Simulation summary

compound  method  assured density-of-states mass of the holes in HSE06 [mₑ]  mean hole mass within the layers in HSE06 [mₑ]
3R-moly disulfide  HSE06  0.61  0.54